DFT results

Compound & Symmetry & System & expt. & Method & Remark & Result \\
\hline
Rb2LiCrI6 & P-3m1 & (10-10) surface, 13.6 Å film & - & HSE06 & - & magnetic moment 0.30 μB/atom \\
RuFe₃Sc₂C₂P₂ & Cm & - & - & PBEsol & - & calculated energy band gap 0.00 eV \\
Rh₅FeTi₂B₂ & P4/mbm & neutral boron vacancy (VB), periodic cell with 40 atoms & - & r2SCAN & - & mean radial displacement of the defect's first coordination shell (positive outward) 0.001 Å; maximum host-atom displacement 0.088 Å \\
TiNi4Al5 & P4/mmm & (110) surface, 6.0 Å film & - & r2SCAN+rVV10 & - & D(E) averaged from about 0.2 eV below to about 0.2 eV above EF 0.633 states/eV per atom \\
Hf₃Y₅N₈ & R-3m & - & - & r2SCAN & - & D(E) averaged from about 0.4 eV below to about 0.4 eV above EF 0.184 states/eV per atom \\
GaAlAg₄ & P321 & - & - & r2SCAN & - & D(E) averaged from about 0.4 eV below to about 0.4 eV above EF 0.279 states/eV per atom; alloy formation enthalpy from the P-62m parent compounds Ag₂Al and Ag₂Ga 1.187 meV atom⁻¹ \\
RuLiO₃ & Pnma & (001) facet, 7.5 Å thick film & - & MACE-MPA-0 (machine-learned potential) & - & surface energy 0.88 J m-2 \\
ScLaO₃ & P-6m2 & (11-20) facet, 11.9 Å thick film & - & r2SCAN & - & VBM depth below vacuum 5.06 eV \\
V₃Sc₂O₈ & C2/m & (100) facet, 9.9 Å thick film & - & r2SCAN & - & electron affinity χ 1.27 eV \\
YScO3 & Pnma & La substituting for Y, 1 in 8 & YScO3 (phase not stated): band gap 5.8 eV (film, co-sputtered on Ge) & PBEsol & - & calculated largest gap near EF 4.352 eV; calculated energy gap between occupied and unoccupied states 4.352 eV \\
Rh₅Y₄Sr & P4/mmm & - & - & MACE-MPA-0 (machine-learned potential) & - & incompressibility 91 GPa \\
MgHfO3 & R-3 & (10-11) surface, 13.1 Å film & - & mTASK & - & VBM depth below vacuum 6.23 eV \\
Zr₃HfN₄ & P4/mmm & nitrogen-site oxygen (ON) (next to 6 Zr), 1 out of 16 & - & SevenNet-0 (machine-learned potential) & - & substitution energy E_sub -1.21 eV \\
FeWO4Cl & P4/nmm & - & - & HISS & not the ground state & largest local spin magnetic moment μ_spin 4.186 Bohr magnetons \\
PbCaSr & Pnma & lead-site tin (SnPb), 1 out of 8 & - & PBE0-1/3 & - & calculated largest gap near EF 1.552 eV; calculated energy gap between occupied and unoccupied states 1.552 eV \\
Sn₂NbHfS₈ & - & neutral hafnium antisite on the tin site (HfSn) (site 1 of 2) in a sheet, periodic cell with 36 atoms & - & HSE12s & - & D(E) averaged from about 0.4 eV below to about 0.4 eV above EF 0.229 states/eV per atom \\